We ran rev-vdW-DF2//r2SCAN+rVV10 on the reaction HfCp2Cl2 → C10H9Cl2Hf* + H* (by C-H scission; HfCp2Cl2 = dichlorobis(cyclopentadienyl)hafnium) at a full inhibitor layer of bis(dimethylamino)dimethylsilane (bound by SiMe2(NMe2)2 → SiC6H17N2* + ½ H2; 1.9 per nm²) on pristine Ru(0001) (supercell area of 1.57 nm²) (remark: not checked against measurements; an unconfirmed saddle; the inhibitors move aside, over an unknown barrier) and found that its ΔE‡ relative to the separated reactants is 1.10 eV, its surface reaction barrier starting from the adsorbed state is 1.67 eV and its shift of the transition-state energy by the inhibitor, inhibited less uninhibited surface, each at its best site is 2.71 eV.